Simulation summary

formula	space group	case	theory	remark	relative energy E_rel (reference: C2/m ordering) [meV atom⁻¹]
GaNbO₄	P1	ordered, space group P1, 62% unlike pairs	MACE-MPA-0 (machine-learned potential)	-	67.89
Li2TaO3	C2/m	Imm2 order	SCAN+rVV10	doubtful: it includes the strain energy of another functional's geometry	-5.500
HfTa₂AlC₄	P1	-	PET-MAD-S 1.6 (machine-learned potential)	-	-21.87
BaY₂Se₃	P3̄m1	ordered, space group P3m1, 17% unlike pairs	TM	doubtful: it includes the strain energy of another functional's geometry	20.41
TaNbCN	Cm	-	BLYP	doubtful: it includes the strain energy of another functional's geometry	-0.460
Sc₂GeSe₄	P1	ordered, space group P1, 50% unlike pairs	PET-OMat-S (machine-learned potential)	-	3.701
Cd5S2Se2Te	P1	Cm order with 58% unlike pairs	HSE06	doubtful: it includes the strain energy of another functional's geometry	0.551
WOBr₂I₂	P1	-	rev-vdW-DF2	-	5.411
PbMgSe₂	Cm	-	WC	doubtful: it includes the strain energy of another functional's geometry	-10.44
Co₉AgCu₂	P1̄	ordered, space group P1̄, 50% unlike pairs	EAM (force field)	-	2.134
Pb₂Cd₂SnSe₅	P1̄	ordered, space group P1̄, 60% unlike pairs	r²SCAN	doubtful: it includes the strain energy of another functional's geometry	-0.426
Co₂PdSe₄	P1	ordered, space group Cm	HSEsol	doubtful: it includes the strain energy of another functional's geometry	67.55
PtSnSe3	P1	Cm order	rev-vdW-DF2	doubtful: two programs disagree under rev-vdW-DF2	20.68
Hf₃PtSe₈	P1	ordered, space group Cm	r2SCAN+D3(BJ)	doubtful: it includes the strain energy of another functional's geometry	-0.066
PbSnTe₂	P1̄	ordered, space group P1̄	r²SCAN	-	0.788
Sb₄As₂SeS₂	P1̄	ordered, space group P1̄	optB88-vdW	doubtful: it includes the strain energy of another functional's geometry	-7.495
FePt₃Ni₂	P1	ordered, space group Cm	r2SCAN+rVV10	doubtful: it includes the strain energy of another functional's geometry	-19.32
SnTeS₄	P1̄	ordered, space group P1̄, 58% unlike pairs	HSE06+D3	-	-5.870
ScICl	P1̄	-	MACE-MPA-0 (machine-learned potential)	doubtful: it includes the strain energy of another functional's geometry	0.638
Ba2Cu2Cd2Te5	P1	P1 order with 59% unlike pairs	r²SCAN	doubtful: it includes the strain energy of another functional's geometry	22.36